HISS gives orthorhombic LaPtGe2 (Cmcm, no. 63) a density of states within about 0.2 eV of the Fermi level of 0.278 states/eV per atom.
r2SCAN+SOC predicts that the hexagonal TaSn2(0001) surface (P6422, no. 181) (d_slab = 7.4 Å) has a density of states within about 0.2 eV of the Fermi level of 0.921 states/eV per atom.
PBEsol gives the (100) surface of La5In3 (I4/mcm) (12.7 Å film) a density of states within about 0.2 eV of the Fermi level of 1.242 states/eV per atom.
HSE06 predicts that a (001) film of NbRhPt3 (about 8 Å thick ({110} on the underlying tetragonal axes), with Ti for the outermost Nb) has a density of states within about 0.2 eV of the Fermi level of 0.515 states/eV per atom.
HSE06 predicts that the cubic MgRhSb(110) surface (F-43m, no. 216) (d_slab = 13.1 Å) has a density of states within about 0.2 eV of the Fermi level of 0.459 states/eV per atom.
LDA predicts that the hexagonal CaNbB4(11-20) surface (P6/mmm, no. 191) (d_slab = 7.7 Å) has a density of states within about 0.2 eV of the Fermi level of 0.408 states/eV per atom.
LDA gives the tetragonal AgCu7(110) surface (P4/mmm, no. 123) (d_slab = 5.5 Å) (remark: doubtful) a density of states within about 0.2 eV of the Fermi level of 0.288 states/eV per atom.
PBEsol predicts that the orthorhombic Hf3CuC(110) surface (Cmcm, no. 63) (d_slab = 6.3 Å) has a density of states within about 0.2 eV of the Fermi level of 0.659 states/eV per atom.
HSE06 predicts that the (110) surface of Ba2As (Fm-3m) (8.2 Å film) has a density of states within about 0.2 eV of the Fermi level of 0.844 states/eV per atom.
HSE06 predicts that the cubic BaPdGa(001) surface (P213, no. 198) (d_slab = 10.2 Å) has a density of states within about 0.2 eV of the Fermi level of 0.420 states/eV per atom.
LDA predicts that a (001) film of TiPtAu (about 8 Å thick (on the ordered crystal's own axes), with Zn for the outermost Au) has a density of states within about 0.2 eV of the Fermi level of 0.691 states/eV per atom.
HSEsol predicts that the (10-10) surface of Sc3Pt2Ag3 (P-62m) (18.8 Å film) has a density of states within about 0.2 eV of the Fermi level of 0.533 states/eV per atom.
r²SCAN gives hexagonal Ta4CN3 (P-6m2, no. 187) a density of states within about 0.2 eV of the Fermi level of 0.338 states/eV per atom.
optB86b-vdW predicts that a thin film exposing the (110) face of ScPt2In (roughly 7 angstroms thick) has a density of states within about 0.2 eV of the Fermi level of 0.366 states/eV per atom.
optB88-vdW predicts that the (11-20) surface of Ir2Co5 (R-3m) (6.5 Å film) has a density of states within about 0.2 eV of the Fermi level of 1.411 states/eV per atom, a spin polarisation near the Fermi level of -30.75 % and a largest spin moment on one atom of 1.811 μB.
r²SCAN predicts that a thin film exposing the (110) face of BaZn (roughly 11 Å in thickness, outermost Ba sites occupied by Zr) has a density of states within about 0.2 eV of the Fermi level of 1.060 states/eV per atom.